DFT results

InGa3P3Sb in R3m, +1% biaxial strain in the (0001) plane, other dimensions held
functional: r2SCANh
calculated electronic band gap: 0.4 eV